Computed values

TaPt3 in P21/m
functional: r2SCAN meta-GGA
root-mean-square Fermi velocity: 3.56 10⁵ m/s

Ir2CaB2 in Fddd
functional: r2SCAN meta-GGA
root-mean-square Fermi velocity: 4.86 10⁵ m/s

Ta2Ru3RhB4 in P1
functional: r2SCAN meta-GGA
root-mean-square Fermi velocity: 1.44 10⁵ m/s

Ni2LaSi2 in I4/mmm
functional: r2SCAN meta-GGA
root-mean-square Fermi velocity: 4.50 10⁵ m/s

Fe7N in C2/m
functional: r2SCAN meta-GGA
root-mean-square Fermi velocity: 3.47 10⁵ m/s
excess of the majority spin's squared plasma frequency over the minority's: 3.8 eV²

Fe2NbB4 in Immm
functional: r2SCAN meta-GGA
root-mean-square Fermi velocity: 3.20 10⁵ m/s

ordered Ti2In0.5Al0.5N in P-3m1
functional: r2SCAN meta-GGA
root-mean-square Fermi velocity: 3.57 10⁵ m/s

Be12Nb in I4/mmm
functional: r2SCAN meta-GGA
root-mean-square Fermi velocity: 6.26 10⁵ m/s
ratio of the highest to the lowest plasma frequency: 1.32